elementary step CH3CH2I* → CH3CHI* + H* on F-covered Mo(110) with 10.7 preadsorbed F atoms per nm², 1.12 nm² cell by r2SCAN+rVV10//rev-vdW-DF2 (remark: the same calculation in rev-vdW-DF2 missed its lab check on clean surfaces' barriers; the layer rearranges into a higher form than its reference, and a lower one may exist; an adsorbed state may be short-lived; the layer has a lower arrangement that the search missed) => reverse activation barrier from the separately adsorbed products 1.20 eV